Computed values

TiMo2GaC2 (P63/mmc) by PET-OMAD-S (machine-learned potential) => C44 142.3 GPa, Poisson's ratio (Hill) 0.266, polycrystalline longitudinal elastic wave velocity vl 6.869 km s⁻¹, vt (polycrystal) 3.878 km s⁻¹, Debye temperature (elastic) 564.0 K
NiPt3Cu8 (P-3m1) by EAM (force field) => C44 42.69 GPa, Poisson's ratio (Hill) 0.352, polycrystalline longitudinal elastic wave velocity vl 4.005 km s⁻¹, vt (polycrystal) 1.915 km s⁻¹, Debye temperature (elastic) 280.0 K
Sr2Zn (I4/mmm) by SevenNet-l3i5 (machine-learned potential) => C44 9.94 GPa, Poisson's ratio (Hill) 0.254, polycrystalline longitudinal elastic wave velocity vl 3.276 km s⁻¹, vt (polycrystal) 1.881 km s⁻¹, Debye temperature (elastic) 183.1 K
AlYZn4 (P6/mmm) by MACE-MPA-0 (machine-learned potential) => C44 8.14 GPa, Poisson's ratio (Hill) 0.367, polycrystalline longitudinal elastic wave velocity vl 4.166 km s⁻¹, vt (polycrystal) 1.911 km s⁻¹, Debye temperature (elastic) 246.0 K
Ti3Mo3Ge2Si (P-62m) by PET-MAD-S 1.6 (machine-learned potential) => C44 86.17 GPa, Poisson's ratio (Hill) 0.301, polycrystalline longitudinal elastic wave velocity vl 6.115 km s⁻¹, vt (polycrystal) 3.264 km s⁻¹, Debye temperature (elastic) 435.9 K
Mg4PtCu (I422) by PET-MAD-S 1.6 (machine-learned potential) => C44 32.58 GPa, Poisson's ratio (Hill) 0.302
AgCu5 (P4/mmm) by PET-OMAD-S (machine-learned potential) => C44 77.83 GPa, Poisson's ratio (Hill) 0.348, polycrystalline longitudinal elastic wave velocity vl 4.671 km s⁻¹, vt (polycrystal) 2.253 km s⁻¹, Debye temperature (elastic) 326.9 K
BaRuP (P4/nmm) by MACE-MPA-0 (machine-learned potential) => C44 2.66 GPa, Poisson's ratio (Hill) 0.290
Sc4Zr2Al2ON (I4/mmm) by PET-OMat-S (machine-learned potential) => C44 59.86 GPa, Poisson's ratio (Hill) 0.255, polycrystalline longitudinal elastic wave velocity vl 6.844 km s⁻¹, vt (polycrystal) 3.924 km s⁻¹, Debye temperature (elastic) 502.8 K
Pt2Al (Fm-3m) by GGA-PBEsol => C44 49.54 GPa, Poisson's ratio (Hill) 0.360, polycrystalline longitudinal elastic wave velocity vl 4.311 km s⁻¹, vt (polycrystal) 2.014 km s⁻¹, Debye temperature (elastic) 268.4 K
TaNb5In2 (I4/mmm) by PET-OMAD-S (machine-learned potential) => C44 71.65 GPa, Poisson's ratio (Hill) 0.325, polycrystalline longitudinal elastic wave velocity vl 4.712 km s⁻¹, vt (polycrystal) 2.402 km s⁻¹, Debye temperature (elastic) 303.5 K
Sc2SeTe (R-3m) by PET-OMat-S (machine-learned potential) => C44 50.39 GPa, Poisson's ratio (Hill) 0.296, polycrystalline longitudinal elastic wave velocity vl 4.622 km s⁻¹, vt (polycrystal) 2.489 km s⁻¹, Debye temperature (elastic) 290.6 K
TiTa2Ru (I4/mmm) by PET-MAD-S 1.6 (machine-learned potential) => C44 103.7 GPa, Poisson's ratio (Hill) 0.276, polycrystalline longitudinal elastic wave velocity vl 4.784 km s⁻¹, vt (polycrystal) 2.661 km s⁻¹, Debye temperature (elastic) 346.9 K
Sc3Ag2 (P-3m1) by PET-OMat-S (machine-learned potential) => C44 23.47 GPa, Poisson's ratio (Hill) 0.340, polycrystalline longitudinal elastic wave velocity vl 4.371 km s⁻¹, vt (polycrystal) 2.152 km s⁻¹, Debye temperature (elastic) 253.3 K
Ge4MgSSe4 (R3m) by r2SCAN meta-GGA => C44 -21.59 GPa
LaPdGeN (P4/nmm) by MACE-MPA-0 (machine-learned potential) => C44 54.42 GPa, Poisson's ratio (Hill) 0.298, polycrystalline longitudinal elastic wave velocity vl 4.522 km s⁻¹, vt (polycrystal) 2.424 km s⁻¹, Debye temperature (elastic) 309.5 K
CuGeAsTe (R3m) by SevenNet-0 (machine-learned potential) => C44 5.60 GPa, Poisson's ratio (Hill) 0.462, polycrystalline longitudinal elastic wave velocity vl 3.244 km s⁻¹, vt (polycrystal) 0.865 km s⁻¹, Debye temperature (elastic) 100.1 K
Zn8S6SeTe (R3m) by PET-OMat-S (machine-learned potential) => C44 25.67 GPa, Poisson's ratio (Hill) 0.293, polycrystalline longitudinal elastic wave velocity vl 4.781 km s⁻¹, vt (polycrystal) 2.586 km s⁻¹, Debye temperature (elastic) 308.2 K
CsSbTe2 (R3m) by PET-MAD-S 1.6 (machine-learned potential) => C44 16.15 GPa, Poisson's ratio (Hill) 0.283, polycrystalline longitudinal elastic wave velocity vl 2.782 km s⁻¹, vt (polycrystal) 1.530 km s⁻¹, Debye temperature (elastic) 148.4 K
KNaPbHgCl6 (R3) by PET-MAD-S 1.6 (machine-learned potential) => C44 5.83 GPa, largest normal-mode wavenumber at the simulation cell's Brillouin-zone center 246.5 cm^-1, ΔH_mix relative to K2PbHgCl6 (R3) and Na2PbHgCl6 (R3) 6.874 meV/atom, Poisson's ratio (Hill) 0.405, polycrystalline longitudinal elastic wave velocity vl 2.949 km s⁻¹, vt (polycrystal) 1.178 km s⁻¹
In6N5As (P31m) by GGA-PBEsol => C44 38.97 GPa, Poisson's ratio (Hill) 0.327, Vickers hardness (empirical model) 6.814 GPa, polycrystalline longitudinal elastic wave velocity vl 5.095 km s⁻¹, vt (polycrystal) 2.586 km s⁻¹, Debye temperature (elastic) 334.9 K
MgLa4Cu (P4/mmm) by PET-MAD-S 1.6 (machine-learned potential) (remark: doubtful: it relaxed to a cell whose proportions differ from the given one's by over 8%) => C44 19.59 GPa, Poisson's ratio (Hill) 0.359, polycrystalline longitudinal elastic wave velocity vl 2.748 km s⁻¹, vt (polycrystal) 1.289 km s⁻¹, Debye temperature (elastic) 138.1 K
Au2CuSn (R3m) by PET-OMAD-S (machine-learned potential) => C44 8.79 GPa, Poisson's ratio (Hill) 0.451, polycrystalline longitudinal elastic wave velocity vl 2.958 km s⁻¹, vt (polycrystal) 0.885 km s⁻¹, Debye temperature (elastic) 113.7 K
Hf3C2N (P-3m1) by SevenNet-0 (machine-learned potential) => C44 145.8 GPa, Poisson's ratio (Hill) 0.280, polycrystalline longitudinal elastic wave velocity vl 5.786 km s⁻¹, vt (polycrystal) 3.198 km s⁻¹, Debye temperature (elastic) 459.8 K